DFT results

According to r2SCAN, Ge substituted at the Ta position in non-crystalline Ta36Si14N50 (avg. over sites) (remark: not checked against measurements; a learned potential made the glass; only 1 site gave a value) has a substitution energy relative to bulk Ge and bulk Ta of 2.14 eV.
According to rev-vdW-DF2, an ordered monolayer of the phosphonic acid C12H11O3P (R-PO(OH)2 → RPO3H* + H*, R = biphenyl-4-yl, H* on a surface anion) on (001) face of bare monoclinic HfO2 (surface density 2.53 molecules per nm², 2 in each cell) (remark: not checked against measurements; protons moved, so the layer isn't quite the equation's product; includes a rearrangement of the surface) has a monolayer formation energy per molecule from the uncoated substrate and the vapor (negative values favorable) of -4.25 eV and a monolayer formation energy per unit area from the uncoated surface and the gas (negative if favourable) of -10.7 eV/nm².
According to HSE06, the N-Al pair (N_O–Al_Zr) in ordered Hf0.5Zr0.5O2 (Pc, monoclinic) (alloy with ordered site occupancies, energetically preferred defect structure taken separately for each charge) (remark: not checked against measurements) has a trace of the relaxation volume tensor for q = +3, EF at the VBM of 2.2 Å3 and a relaxation volume at charge +3, Fermi level at the bottom of the conduction band of 7.4 Å3.
According to transition-state theory on r2SCAN+rVV10, the reaction Si-C + NH3 → Si-NH2 + H-C of one molecule with one Si-C bond in amorphous SiCN:H dielectric whose H atomic fraction is 21% (represented by Si46N32C26H28) (cleavage of one 1.96 Å bond chosen for a low-lying transition state, between an attacked Si bonded to 1 H and 3 C and a leaving C bonded to 4 Si at 87°, 99° and 117° to the cleaved bond) (remark: not checked against measurements; the glass is a bond-switching model; other bonds change too; this glass's gap and easiest reactions may be those of defects; may be several orders of magnitude too high; the highest of 2 saddles; rough, as the saddle's unstable mode wasn't resolved; no tunnelling or back reaction) has a log10 of the reaction rate constant k in s⁻¹ at 25 °C, starting from the molecular precursor state beside the bond of 0.0 and a log10 of the rate in s⁻¹, normalized per bond, at the equilibrium gas loading for 1 bar and 25 °C of -1.9.
At the r2SCAN level, interstitially incorporated Mo in amorphous Al2O3 (total cell charge 0, mean over cells of the lowest-energy site) (remark: a learned potential made the glass) shows a net Bader charge of Mo of 0.47 e and a total magnetisation of 3.5 μ_B.
According to HSE06, near-interfacial V_O in an amorphous Al2O3/SiO2 bilayer, both layers amorphous (2.6 Å from interface 1 in a-Al2O3, coordinated by 3 Al) (remark: one site in one model; not converged with the cell's size; this method missed its lab check) has an effective correlation energy U (negative for negative-U behavior), charge state -1 of -1.06 eV.
According to rev-vdW-DF2, an adlayer of AlCl on Ni(111) (0.85 nm² cell) (remark: not checked against measurements; lies above a mixture of thinner and denser layers in rev-vdW-DF2) has a ΔE_ads per adsorbate (mean, 2.4 nm^-2, negative = exothermic) of -2.97 eV.
At the ωB97X-D3(BJ) level, gaseous SnEt (name: ethyltin) shows a net atomic charge of tin in the Hirshfeld scheme of 0.18 e, a total Hirshfeld charge of the C₂H₅ ligand of -0.18 e, a Hirshfeld spin on Sn of 0.92 and a Hirshfeld spin population summed over the atoms of the ethyl ligand of 0.08.